Calculated properties

Q: What does DFT (LDA) give for a neutral Hf-on-Sn antisite (site 2 of 2) in HfSn2GeO8 (space group Cmm2) (24-atom cell)?
A: The mean outward shift of the defect site's first shell of neighbours is 0.002 Å and the largest shift of a host atom is 0.013 Å.

Task: estimate the DFT-PBEsol result for a neutral Si-site vacancy in zinc-blende Si0.5Ge0.5 (54-atom cell).
Answer: mean outward shift of the defect site's first shell of neighbours -0.215 Å and largest shift of a host atom 0.215 Å

Q: What does DFT-r2SCAN give for a neutral Ni vacancy in CoNiSi4 (space group R-3m) (24-atom cell)?
A: The mean outward shift of the defect site's first shell of neighbours is -0.054 Å and the largest shift of a host atom is 0.073 Å.

Q: What does DFT-r2SCAN give for a neutral O vacancy in Y2BiO2 (space group I4/mmm) (25-atom cell)?
A: The mean outward shift of the defect site's first shell of neighbours is 0.106 Å and the largest shift of a host atom is 0.111 Å.

Task: estimate the DFT-PBE result for a neutral Mn-on-Te antisite in Zr6MnTe2 (space group P31m) (27-atom cell).
Answer: mean outward shift of the defect site's first shell of neighbours -0.063 Å and largest shift of a host atom 0.086 Å

Q: What does DFT-PBEsol give for a neutral Sn-site vacancy (6-fold site) in Sn3Pt2 (space group P6_3/mmc) (30-atom cell)?
A: The mean outward shift of the defect site's first shell of neighbours is 0.147 Å and the largest shift of a host atom is 0.206 Å.

Task: estimate the DFT-r2SCAN result for a neutral Ge vacancy in Ta4GeC3 (space group P-43m) (64-atom cell).
Answer: mean outward shift of the defect site's first shell of neighbours -0.088 Å and largest shift of a host atom 0.094 Å

Task: estimate the DFT-PBE result for a neutral Ni vacancy in Ni3Si (space group Pm-3m) (32-atom cell).
Answer: mean outward shift of the defect site's first shell of neighbours -0.036 Å and largest shift of a host atom 0.056 Å

Q: What does DFT-PBEsol give for a neutral Zr-site vacancy in ordered Hf0.5Zr0.5 (space group P-6m2) (36-atom cell)?
A: The mean outward shift of the defect site's first shell of neighbours is -0.025 Å and the largest shift of a host atom is 0.046 Å.

Task: estimate the DFT-PBEsol result for a neutral Zr-on-Ti antisite in ZrTiSi2 (space group Pmn21) (32-atom cell).
Answer: mean outward shift of the defect site's first shell of neighbours 0.051 Å and largest shift of a host atom 0.067 Å

Q: What does DFT-r2SCAN give for a neutral Zr-site vacancy in Ta2ZrC3 (space group P-3m1) (24-atom cell)?
A: The mean outward shift of the defect site's first shell of neighbours is 0.060 Å and the largest shift of a host atom is 0.088 Å.

Q: What does DFT-PBE give for a neutral O-site vacancy (next to 4 In) in In5CuO8 (space group F-43m) (28-atom cell)?
A: The mean outward shift of the defect site's first shell of neighbours is -0.037 Å and the largest shift of a host atom is 0.281 Å.

Q: What does DFT-PBEsol give for a neutral Ta vacancy in TaTiSi2 (space group R-3m) (28-atom cell)?
A: The mean outward shift of the defect site's first shell of neighbours is -0.496 Å and the largest shift of a host atom is 0.532 Å.

Task: estimate the DFT-PBEsol result for a neutral Na vacancy (4-fold site) in Na6LiAgS4 (space group P-1) (24-atom cell).
Answer: mean outward shift of the defect site's first shell of neighbours 0.276 Å and largest shift of a host atom 0.760 Å

Q: What does DFT-PBEsol give for a neutral Bi-on-As antisite defect in InGaAsBi (space group R3m) (28-atom cell)?
A: The mean outward shift of the defect site's first shell of neighbours is 0.198 Å and the largest shift of a host atom is 0.225 Å.

Q: What does DFT-PBEsol give for a neutral Mo-on-Si antisite defect (next to 3 Mo, 5 Si and 2 W) in MoW2Si6 (space group Fmmm) (27-atom cell)?
A: The mean outward shift of the defect site's first shell of neighbours is 0.018 Å and the largest shift of a host atom is 0.042 Å.

Q: What does DFT-PBEsol give for a neutral O vacancy (6-fold site) in La2O3 (space group P-3m1) (under -1% of biaxial strain in the (0001) plane, 30-atom cell)?
A: The mean outward shift of the defect site's first shell of neighbours is 0.068 Å and the largest shift of a host atom is 0.068 Å.

Q: What does PBE+D3(BJ) give for a neutral Mo vacancy in TaMoSe4 (space group P-6m2) (24-atom cell)?
A: The mean outward shift of the defect site's first shell of neighbours is -0.016 Å and the largest shift of a host atom is 0.028 Å.

Q: What does DFT-PBEsol give for a neutral O-site vacancy (next to 1 Ge and 2 Si) in ordered Ge0.5Si0.5O2 (space group Pmmm) (36-atom cell)?
A: The mean outward shift of the defect site's first shell of neighbours is -0.181 Å and the largest shift of a host atom is 0.721 Å.

Task: estimate the DFT-PBEsol result for a neutral Ni-on-S antisite defect in TlNi2S2 (space group I4/mmm) (25-atom cell).
Answer: mean outward shift of the defect site's first shell of neighbours -0.286 Å and largest shift of a host atom 0.486 Å

Task: estimate the DFT-r2SCAN result for a neutral Hf-on-Zn antisite in C15 HfZn2 (space group Fd-3m) (24-atom cell).
Answer: mean outward shift of the defect site's first shell of neighbours 0.092 Å and largest shift of a host atom 0.095 Å

Q: What does PBE+D3(BJ) give for a neutral S-site vacancy (6-fold site) in ordered Bi2S1.5Te1.5 (space group P-1) (30-atom cell)?
A: The mean outward shift of the defect site's first shell of neighbours is -0.050 Å and the largest shift of a host atom is 0.090 Å.

Q: What does DFT-PBE give for a neutral Sn-on-Hf antisite defect (8-fold site) in SnHf2SiO8 (space group I-4m2) (24-atom cell)?
A: The mean outward shift of the defect site's first shell of neighbours is 0.018 Å and the largest shift of a host atom is 0.071 Å.

Q: What does DFT-PBEsol give for a neutral Ge-on-Si antisite in SnGeSi2O8 (space group C2/m) (36-atom cell)?
A: The mean outward shift of the defect site's first shell of neighbours is 0.074 Å and the largest shift of a host atom is 0.088 Å.

Task: estimate the DFT-r2SCAN result for a neutral Zr-site vacancy (site 1 of 3) in Zr3Hf2CN4 (space group Cm) (30-atom cell).
Answer: mean outward shift of the defect site's first shell of neighbours 0.107 Å and largest shift of a host atom 0.123 Å

Task: estimate the DFT-PBE result for a neutral Se-on-Pb antisite defect (next to 1 S, 2 Se and 3 Te) in Pb4SSeTe2 (space group P-1) (32-atom cell).
Answer: mean outward shift of the defect site's first shell of neighbours 0.017 Å and largest shift of a host atom 0.387 Å

Task: estimate the DFT-PBE result for a neutral Si-site vacancy (site 9 of 13) in GeSi13 (space group R3m) (42-atom cell).
Answer: mean outward shift of the defect site's first shell of neighbours -0.255 Å and largest shift of a host atom 0.560 Å

Task: estimate the PBE+D3(BJ) result for a neutral S vacancy (site 4 of 4) in Hf3ZrS8 (space group C2/m) (24-atom cell).
Answer: mean outward shift of the defect site's first shell of neighbours 0.054 Å and largest shift of a host atom 0.111 Å

Q: What does DFT-r2SCAN give for a neutral Hg-on-Cd antisite in CdHgTe2 (space group P3m1) (36-atom cell)?
A: The mean outward shift of the defect site's first shell of neighbours is 0.006 Å and the largest shift of a host atom is 0.006 Å.

Q: What does DFT-r2SCAN give for a neutral O-site vacancy (next to 1 Cu and 3 Sc) in AlCu2ScO4 (space group P-3m1) (32-atom cell)?
A: The mean outward shift of the defect site's first shell of neighbours is -0.107 Å and the largest shift of a host atom is 0.314 Å.

Task: estimate the PBE+D3(BJ) result for a neutral S-on-Se antisite (site 1 of 3) in Nb2SSe3 (space group P-6m2) (36-atom cell).
Answer: mean outward shift of the defect site's first shell of neighbours -0.040 Å and largest shift of a host atom 0.041 Å

Task: estimate the DFT-PBE result for a neutral Hf-site vacancy in HfTi3CN3 (space group P4/mmm) (32-atom cell).
Answer: mean outward shift of the defect site's first shell of neighbours 0.002 Å and largest shift of a host atom 0.130 Å